{"compound": "Ge2SSe", "system": "sheet", "method": "HSE06@PBE", "electron affinity (EA) [eV]": 3.14}
{"compound": "MgAgAs-type TiPtGe", "system": "+0.5% isotropic strain within the (111) plane", "method": "LDA", "computed bandgap [eV]": 0.81}